DFT results

- H-terminated Si(111) with one H per top-layer Si atom, etch step (*Si)GeI3 + HF(g) → *SiH + GeI3F(g) (HF breaking the last Ge-Si back bond), cell area 1.15 nm²: RPBE//r2SCAN+rVV10 (remark: not checked against measurements) E_ads before reaction (negative = bound) -0.05 eV, reaction energy from the separated reactants to the separated products -0.54 eV, reaction energy from the separated reactants to the adsorbed products, before desorption -0.33 eV, desorption energy of the gaseous reaction product -0.22 eV
- pair of neutral He and O atoms in vacuum, CM-frame energies, classical scattering off the repulsive wall of the lowest electronic state found: scalar-relativistic Hartree-Fock (remark: not checked against measurements) transport cross section at 100 eV 0.553 Å², transport cross section at 300 eV 0.259 Å², transport cross section at 1000 eV 0.0835 Å², transport cross section at 3000 eV 0.0214 Å²
- (101)-oriented α-cristobalite SiO2 with a single-silanol surface concentration of 4.9 × 10¹⁴ cm⁻², Ta atom (in C2H5Cl3Ta; bonded to C and 3 Cl, and to 2 O of the surface) of the adsorbed product of the step O-TaCl4* + BEt3 → O-TaEtCl3* + BEt2Cl (earlier: TaCl5 binds at O-H and loses Cl as HCl), at a coverage of 0.61/nm²: HSE06 ΔSCF on r2SCAN+rVV10 geometries (remark: its lab check passed, but had no case like this; its calibration, in a metal, may not carry over; the product may have lower forms; less sure for a transition metal in a compound) binding energy Eb of the tantalum 4f7/2 level with respect to the vacuum level of the surface without adsorbates (calibrated to one measured line) 32.71 eV
- 3C-silicon carbide, interstitial gold (Au(i)): r2SCAN with HSE06 band edges (remark: a lower state may be missing) most positive stable charge 1 e, minimum stable charge q_min 0.00 e